Computed values

Crystal & Space group & Functional & Electron band mass [m_e] \\
\hline
beta-NaFeO2-type InLiSe$_2$ & - & r²SCAN+rVV10 & 0.27 \\
ErLuAg2O4 & P-3m1 & DFT-r2SCAN & 0.57 \\